DFT results

PBE run on rutile germanium(IV) oxide (P42/mnm, no. 136), (100) facet, d_slab = 4.4 Å finished: ionization potential (IP) = 8.53 eV
PBEsol run on titanium(IV) oxide (TiO2) (P6222, no. 180) finished: a = 5.713 angstrom, lattice parameter c = 6.275 angstrom, density = 2.243 g/cm3, average nearest-neighbour interatomic distance = 1.808 angstrom, average distance from Ti to its 4 nearest neighbors = 1.808 angstrom; vs measured: TiO2 (rutile, P42/mnm): density = 4.25 g/cm³
PBEsol run on gamma-TaNO, (100) facet, d_slab = 12.4 Å finished: surface formation energy = 1.04 J/m^2
PBE+D3(BJ) run on indium gallium sulfide InGaS2 (P63mc, no. 186), sheet, thickness of 3 layers finished: average nearest-neighbour interatomic distance = 2.446 angstrom, thickness between the outermost atoms = 20.84 angstrom, average layer-to-layer distance = 7.949 angstrom
PBE0@PBE run on indium aluminum phosphide In5Al2P7 (R3m, no. 160), neutral oxygen in an interstitial position, 42 atoms per supercell finished: calculated maximum gap around the Fermi energy = 2.565 eV, calculated energy gap between occupied and unoccupied states = 2.565 eV
LDA run on AgP2SbSe6 (C2, no. 5) (remark: doubtful) finished: electron effective mass m* = 0.22 m₀
PBEsol run on In2PSb (P3m1, no. 156), neutral indium vacancy (next to 1 P and 3 Sb), 36 atoms per supercell (remark: doubtful) finished: density of states within about 0.4 eV of the Fermi energy = 0.198 states/eV per atom
rSCAN run on diamond cubic elemental silicon (Fd-3m, no. 227), (111) facet, d_slab = 15.7 Å, hydrogen termination (remark: doubtful: it includes the strain energy of another functional's geometry) finished: E_surf with the bulk solid and H2 molecules as reference states = 0.100 J/m^2
MEAM (force field) run on nickel (Ni) (Fm-3m, no. 225), (111) facet, d_slab = 6.1 Å finished: surface formation energy = 1.60 J/m^2; vs measured: Ni (Fm-3m): mean surface energy = 2.28 J/m²
PBE+D3(BJ) run on ZrTiSe3Te (Pm, no. 6), sheet, 1 ML (remark: doubtful) finished: density of states within about 0.2 eV of the Fermi energy = 0.250 states/eV per atom
PBE run on Pt4GeSi3 (Pm, no. 6), substitutional zinc on the silicon site (site 1 of 3), x_Zn = 16.7% finished: a = 5.701 angstrom, b = 3.607 angstrom, lattice parameter c = 6.121 angstrom, avg. dopant–NN distance (8 neighbors) = 2.705 angstrom, lattice volume change on a per-atom basis = -0.142 %
LDA run on BaSrPI (R3m, no. 160), (11-20) facet, d_slab = 4.6 Å finished: electron affinity (EA) = 2.20 eV
PBE run on CdZn4STe4 (Imm2, no. 44), (100) facet, d_slab = 6.5 Å finished: ionization potential (IP) = 5.41 eV
PET-MAD-S 1.6 (machine-learned potential) run on Sn5SiGe6 (P31m) finished: VRH shear modulus G = 31.60 GPa, Young's modulus (Voigt–Reuss–Hill average) = 79.26 GPa, Γ-point frequency of the computational cell's topmost phonon branch = 357.4 cm^-1, ΔE_mix vs. P63mc SiGe and P63mc SnGe = 12.89 meV per atom, ν_VRH = 0.254, empirically predicted hardness H_V = 4.772 GPa
PET-OMAD-S (machine-learned potential) run on vanadium tantalum molybdenum carbide V2TaMoC4 (C2/m, no. 12) finished: VRH shear modulus G = 159.3 GPa, Young's modulus (Voigt–Reuss–Hill average) = 404.7 GPa, ν_VRH = 0.270, longitudinal sound velocity v_l (polycrystalline) = 7.440 km s⁻¹, polycrystalline transverse sound velocity = 4.174 km s⁻¹, elastic Debye temperature θ_D = 648.7 K
LDA run on scandium vanadium nitride Sc2VN3 (P-3m1, no. 164), substitutional cadmium on the vanadium site, substitution level 1/4 finished: a = 3.085 angstrom, lattice parameter c = 7.462 angstrom, avg. dopant–NN distance (6 neighbors) = 2.244 angstrom, lattice volume change on a per-atom basis = 4.134 %